Simulation summary

Task: estimate the HSE06 on r²SCAN geometries result for an In atom (bonded to 5 O at 2.07 to 2.33 Å) (the higher in coupling of 2 such) in amorphous InGaZnO₄ generated with a cooling rate of 270 K/ps (defect-free, quenched sample 4) (remark: such values missed their lab check, which had only other elements; a learned potential made the glass).
Answer: quadrupole coupling C_Q of ¹¹⁵In 445 MHz